First-principles data

Within DFT-PBEsol, Ir-site Cl at the [11̄0] symmetric tilt Σ3 (112) grain boundary in CsCl-type IrAl (0.88 nm² per solute atom) (remark: not checked against measurements) is found to have a lowest segregation energy, referenced to a substitutional site in bulk IrAl (negative values favour segregation) of -1.09 eV.